DFT results

According to r2SCAN, a neutral Si interstitial in Ag2SiTe3 (P21/c) (24-atom cell, from the pure elements) has a formation energy of 1.73 eV.
According to PBEsol, neutral antisite silicon on the cobalt sublattice (next to 4 Co, 4 Ir and 5 Si) in IrCo₃Si₂ (Pmc2₁, orthorhombic) (24-atom cell, chemical potentials of the pure elements) has a formation energy of 0.44 eV.
At the r2SCAN+rVV10 level, the neutral arsenic vacancy (site 3 of 4) in As₈Te₃ (C2/m, monoclinic) (supercell of 33 atoms, under tellurium-rich conditions) (remark: doubtful: it includes the strain energy of another functional's geometry) shows a formation energy of 0.20 eV.
According to HSE06, the neutral cesium vacancy (10-fold site) in Cs₃GeF₇ (P4/mbm, tetragonal) (44-atom cell, chemical potentials of the pure elements) (remark: doubtful: it includes the strain energy of another functional's geometry) has a formation energy of 6.50 eV.
At the vdW-DF-cx level, neutral hydrogen in an interstitial position in CdZn₇S₇Se (Pm, monoclinic) (32-atom cell, chemical potentials of the pure elements) (remark: doubtful: it includes the strain energy of another functional's geometry) shows a formation energy of 2.08 eV.
At the PET-OMat-S+D3(BJ) (machine-learned potential) level, the neutral phosphorus vacancy (site 2 of 8) in In₃Ga₄AlP₈ (Pm, monoclinic) (32-atom cell, chemical potentials of the pure elements) shows a formation energy of 3.57 eV.
According to PBEsol, the neutral indium vacancy (next to 3 N) in In₃Al₃N₂As₄ (P3m1, trigonal) (36-atom cell, chemical potentials of the pure elements) has a formation energy of 3.82 eV.
At the LDA level, a neutral native aluminum interstitial in Ga₂AlN₃ (P31m, trigonal) (36-atom cell, chemical potentials of the pure elements) (remark: doubtful: it includes the strain energy of another functional's geometry) shows a formation energy of 7.84 eV.
According to r2SCAN, the neutral nitrogen vacancy (3-fold site) in LiSr₂Fe₂N₃ (C2/c, monoclinic) (32-atom cell, chemical potentials of the pure elements) (remark: doubtful: it includes the strain energy of another functional's geometry) has a formation energy of 3.11 eV.
At the r2SCAN level, the neutral magnesium vacancy (site 3 of 3) in CaMg₆Cu₆ (C2/m, monoclinic) (26-atom cell, chemical potentials of the pure elements) shows a formation energy of 1.05 eV.
At the PET-MAD-S 1.6 (machine-learned potential) level, neutral antisite sulfur on the selenium sublattice (site 8 of 9) in Ti₂Sn₃SSe₉ (P1, triclinic) (30-atom cell, chemical potentials of the pure elements) (remark: doubtful: it includes the strain energy of another functional's geometry) shows a formation energy of -0.24 eV.
At the r2SCAN level, the neutral nickel vacancy (next to 8 Ni, 2 Ru and 2 Zn) in RuNi₆Zn (P4/mmm, tetragonal) (32-atom cell, chemical potentials of the pure elements) (remark: doubtful: the cells may be in different spin or electronic states, so their differences needn't come from the stated change) shows a formation energy of -0.05 eV.
At the PBEsol level, the neutral antimony vacancy in Sc₂Ti₂BiSb (I4mm, tetragonal) (30-atom cell, chemical potentials of the pure elements) shows a formation energy of 4.31 eV.
At the LDA level, the neutral aluminum vacancy (site 3 of 3) in Ga₅Al₃As₄Sb₄ (Cm, monoclinic) (32-atom cell, chemical potentials of the pure elements) (remark: doubtful: it includes the strain energy of another functional's geometry) shows a formation energy of 3.09 eV.
At the LDA level, a neutral Ti vacancy (next to 12 Ti) in Ti7Al (Fm-3m) (32-atom cell, Al-rich) shows a formation energy of 1.64 eV.
According to r2SCAN+D3(BJ), neutral antisite sulfur on the chlorine sublattice in AlSCl (P2₁/m, monoclinic) (48-atom cell, chemical potentials of the pure elements) has a formation energy of 2.79 eV.